DFT results

Crystal; Symmetry; Case; Theory; Remark; Result
TaCo2In; Fm-3m; -; DFT (LDA); -; "electronic DOS in a window of about ±0.2 eV centered on the Fermi energy 0.940 states/eV per atom; mean Fermi velocity ⟨vF⟩ 2.127 10⁵ m/s; spin polarization near the Fermi level -15.02 %; largest local magnetic moment (spin contribution) 0.673 μB"
TiV2WN4; P3m1; on the lattice of TiTa2WN4; DFT-r2SCAN; -; "nearest-neighbor distance averaged over all atoms 2.151 angstrom; mean distance between the vanadium site and the 6 closest atoms 2.172 angstrom"
CaCu2GeS4; I222; -; TASK; -; electron effective mass 0.80 m0
CsRbOsO2F4; Cm; (001) in-plane biaxial strain of -1.5%; DFT-r2SCAN; -; "a-axis length 10.27 angstrom; b lattice parameter 6.161 angstrom; c-axis length 4.974 angstrom; calculated density 5.454 g cm⁻³; nearest-neighbor distance averaged over all atoms 2.130 angstrom; smallest first-neighbour distance of cesium 3.027 angstrom"
Ga5P2As2Sb; R3m; -0.5% biaxial strain in the (10-10) plane; DFT-PBEsol; -; "strain energy per atom 0.407 meV per atom; ⟨σ∥⟩ (tension positive) -0.647 GPa"
V2WSi6; C222; -; DFT-PBEsol; -; "lowest ω_opt(Γ) (< 0 if imaginary) 156.7 cm-1; λ 0.287; electronic MFP λe (T = 300 K) 6.660 nm"
RbSnH; P21/m; cell parameters taken from KSnH; HISS+SOC; -; calculated band gap 1.17 eV
GaAl2PAs2; P3m1; -; DFT-PBEsol; -; "transverse acoustic velocity vT in polycrystalline form 3.345 km s⁻¹; ΘD (elastic) 395.1 K"
Cu2Al3; P-3m1; +2.4% shear strain between [11-20] and [0001]; DFT-HSE06; -; "electronic DOS in a window of about ±0.2 eV centered on the Fermi energy 0.211 states/eV per atom; strain energy per atom 1.718 meV per atom; shear component of the stress tensor 1.302 GPa"
HgMg3Te4; Amm2; +2% uniaxial strain along [001]; DFT-PBEsol; without LO-TO splitting; highest Γ-point phonon frequency 277 cm-1
MgZn4S3Se2; R3m; +3.6% uniaxial strain along [1-100], other dimensions held; DFT-r2SCAN; without LO-TO splitting; highest Γ-point phonon frequency 370 cm-1
Na4OCl2; I4/mmm; -; SevenNet-l3i5 (machine-learned potential); -; compression modulus 27 GPa